Calculated properties

* Ti4Pd5Zn (space group P4/mmm, tetragonal): r2SCAN meta-GGA real part ε1 of the complex permittivity for 633 nm light -5.2, ε2 at 633 nm 16